First-principles data

Li<sub>2</sub>YSbTe<sub>3</sub>Se (Pm) was studied in rMGGAC (remark: doubtful), where its effective mass of electrons equals 0.43 m₀. Within HSE06, lutetium oxide (Lu<sub>2</sub>O<sub>3</sub>) (Pnma) (in the unit cell of Y<sub>2</sub>O<sub>3</sub>) is found to have a theoretical energy gap of 4.65 eV. As measured, unstrained Lu2O3 (Ia-3) has a band gap of 5.5 eV. Within PBEsol, tetragonal RbK2TeH (P4/mmm) is found to have an effective mass of electrons of 0.44 m₀. Within PBEsol, barium mercury phosphide (Ba<sub>2</sub>HgP<sub>2</sub>) (I4/mmm) (remark: without LO-TO splitting) is found to have a highest Γ-point phonon frequency of 337 cm⁻¹. ZrTi2Se6 (R-3) (+1.5% biaxial strain in the (0001) plane) was studied in HSE06+D3(BJ), where its strain energy per atom equals 4.458 meV/atom and its average in-plane normal stress (+ tensile, − compressive) equals 2.218 GPa. Within optB88-vdW, ordered Ba<sub>0.25</sub>Sr<sub>0.75</sub>O (Pm-3m) ((001) plane strained biaxially by +2%) is found to have a volume of 19.1 Å3/atom. AlB4N4P (R3m) was studied in HSE06, where its theoretical lowest direct bandgap equals 2.357 eV. Within HSE06, SnC<sub>5</sub>Si<sub>2</sub> (I-4) (remark: doubtful: it includes the strain energy of another functional's geometry) is found to have an E<sub>f</sub> of 0.52 eV atom⁻¹.